DFT results

AgLa₃S₇Si (space group No. 173), -0.5% biaxial strain in the (0001) plane
functional: DFT-PBE
strain perpendicular to the (0001) plane: 0.418 %

perovskite F₃MnRb
functional: RPBE
net magnetic moment μ: 0.00 Bohr magnetons per atom